DFT results

- the reaction CCHCHC(CH)CHC* → CCHCHCCHC* + CH* on Ru(0001): optB88-vdW//rev-vdW-DF2 (remark: the same calculation in rev-vdW-DF2 missed its lab check) energy barrier for the surface reaction from the adsorbed initial state 0.52 eV
- the reaction Mo(N(CH3)2)4* → Mo(N(CH3)2)3* + N(CH3)2* on Mo(111): optB88-vdW//rev-vdW-DF2 (remark: the same calculation in rev-vdW-DF2 missed its lab check) energy barrier for the surface reaction from the adsorbed initial state 0.00 eV, Ea,app (from the gas-phase reactant) -3.58 eV